Simulation summary

formula  theory  remark  calculated E_g,ins [eV]
a-Ti0.5Zr0.5O1.45N0.36/GaN heterojunction  dielectric-dependent PBE0  a learned potential made the glass  3.816
amorphous Al0.8Hf0.2O0.97N0.42 on GaN  dielectric-dependent PBE0  a learned potential made the glass  5.131